Simulation summary

Formula	Symmetry	System	Functional	Remark	Result
SrRuCoAs2	I-4m2	K substituting for Sr, 1 in 5	HSEsol	-	density of states within about 0.4 eV of the Fermi energy 0.248 states/eV per atom
Ba₈Sb₅Te	I4̄	neutral interstitial N atom, 28-atom simulation cell	MS-B86bl	-	density of states within about 0.4 eV of the Fermi energy 0.643 states/eV per atom
Y₂Pd₅Ag	I4/mmm	neutral antisite Y on the Ag sublattice, 32-atom simulation cell	optB86b-vdW	-	density of states within about 0.4 eV of the Fermi energy 0.288 states/eV per atom
Fe5Al8	I-43m	-	AM05	-	density of states within about 0.4 eV of the Fermi energy 0.553 states/eV per atom; spin polarisation near the Fermi level -51.42 %; largest on-site spin moment 1.794 Bohr magnetons
Pt5InBi	P4/mmm	-	MVS	-	density of states within about 0.4 eV of the Fermi energy 0.312 states/eV per atom
HfCuSn	P31m	Li at the Cu position, site fraction 1/9	HSE06 hybrid DFT	-	density of states within about 0.4 eV of the Fermi energy 0.338 states/eV per atom
ZrNi4Cu	F-43m	Pt substituting for Ni, 1 in 16	vdW-DF3-opt1	-	density of states within about 0.4 eV of the Fermi energy 0.685 states/eV per atom
ordered Zr₀.₅Ti₀.₅Se₂	P2/m	Bi at the Zr position, site fraction 1/4	rVV10	-	density of states within about 0.4 eV of the Fermi energy 0.284 states/eV per atom
Y₂Pt₄Al₃Sn	C222	Ir at the Pt position (site 1 of 3), site fraction 1/12	MS1	-	density of states within about 0.4 eV of the Fermi energy 0.430 states/eV per atom
Sc3CP	Cmcm	S substituting for C, 1 in 6	DFT (PBEsol)	doubtful: the average over energy may be far from the value at the Fermi level itself, and can even change the other way	density of states within about 0.4 eV of the Fermi energy 0.720 states/eV per atom
CaRhSb₂	R3m	Bi at the Sb position (site 2 of 2), site fraction 1/16	r2SCAN meta-GGA	-	density of states within about 0.4 eV of the Fermi energy 0.381 states/eV per atom
Sn₅Te₇	P3̄m1	Bi at the Sn position (site 2 of 3), site fraction 1/15	r2SCAN meta-GGA	-	density of states within about 0.4 eV of the Fermi energy 0.468 states/eV per atom
CaAuZn₃	C2/c	neutral vacant Ca site, 30-atom simulation cell	r2SCAN+SOC	-	density of states within about 0.4 eV of the Fermi energy 0.388 states/eV per atom
LiSr2Fe2N3	C2/c	neutral Fe-on-Sr antisite, 32-atom cell	SOGGA	-	density of states within about 0.4 eV of the Fermi energy 0.403 states/eV per atom; spin polarisation near the Fermi level -9.37 %; total spin moment m_s of the cell 2.41 Bohr magnetons; largest on-site spin moment 2.341 Bohr magnetons
LaY2InO	P4/mmm	neutral O interstitial, 30-atom cell	HISS	-	density of states within about 0.4 eV of the Fermi energy 0.502 states/eV per atom
ordered Hf₀.₅Ti₁.₅Cu	P4mm	-	r2SCAN meta-GGA	-	density of states within about 0.4 eV of the Fermi energy 0.649 states/eV per atom